First-principles data

* hexagonal PtCo$_{4}$V (P6/mmm, #191): r2SCAN nearest-neighbour Co–Co distance 2.35 angstrom, nearest-neighbour bond length d(V–Pt) 2.53 angstrom
* Ca3SbN (Pm-3m): r2SCAN nearest-neighbour bond length d(Ca–N) 2.42 angstrom, nearest-neighbour bond length d(Ca–Sb) 3.43 angstrom
* orthorhombic MnNdSi$_{2}$ (Cmcm, #63): r2SCAN nearest-neighbour Si–Si distance 2.37 angstrom, nearest-neighbour bond length d(Mn–Si) 2.45 angstrom, nearest-neighbour bond length d(Nd–Si) 3.13 angstrom
* orthorhombic Mn$_{2}$YCP (Cmcm, #63): r2SCAN nearest-neighbour bond length d(Mn–C) 1.87 angstrom, nearest-neighbour bond length d(Mn–P) 2.39 angstrom, nearest-neighbour bond length d(Y–C) 2.57 angstrom
* tetragonal RhNiZrSi$_{2}$ (I-4m2, #119): r2SCAN nearest-neighbour Si–Si distance 2.31 angstrom, nearest-neighbour bond length d(Ni–Si) 2.33 angstrom, nearest-neighbour bond length d(Rh–Si) 2.33 angstrom, nearest-neighbour bond length d(Zr–Si) 2.92 angstrom
* monoclinic BiY$_{6}$Se$_{3}$S$_{2}$ (C2/m, #12): r2SCAN nearest-neighbour bond length d(Y–S) 2.74 angstrom, nearest-neighbour bond length d(Y–Se) 2.81 angstrom, nearest-neighbour bond length d(Y–Bi) 3.00 angstrom
* monoclinic Zn$_{3}$Pd$_{2}$Sc$_{2}$ (C2/m, #12): r2SCAN nearest-neighbour Zn–Zn distance 2.56 angstrom, nearest-neighbour bond length d(Pd–Zn) 2.59 angstrom, nearest-neighbour bond length d(Sc–Pd) 2.72 angstrom
* monoclinic UInCl$_{5}$ (C2/c, #15): r2SCAN+U nearest-neighbour bond length d(U–Cl) 2.57 angstrom, nearest-neighbour bond length d(In–Cl) 3.04 angstrom
* orthorhombic Ag$_{6}$Mg$_{5}$Ge (Immm, #71): r2SCAN nearest-neighbour bond length d(Ag–Ge) 2.84 angstrom, nearest-neighbour bond length d(Mg–Ag) 2.84 angstrom
* rhombohedral Y$_{8}$P$_{3}$Te$_{3}$S (R-3m, #166): r2SCAN+rVV10 nearest-neighbour bond length d(Y–P) 2.75 angstrom, nearest-neighbour bond length d(Y–S) 2.82 angstrom, nearest-neighbour bond length d(Y–Te) 3.08 angstrom
* Cs2TcClF5 (I4mm): r2SCAN nearest-neighbour bond length d(Tc–F) 1.93 angstrom, nearest-neighbour bond length d(Tc–Cl) 2.36 angstrom, nearest-neighbour bond length d(Cs–F) 3.26 angstrom
* AgInGeS4 (I-4): r2SCAN nearest-neighbour bond length d(Ge–S) 2.23 angstrom, nearest-neighbour bond length d(In–S) 2.49 angstrom, nearest-neighbour bond length d(Ag–S) 2.57 angstrom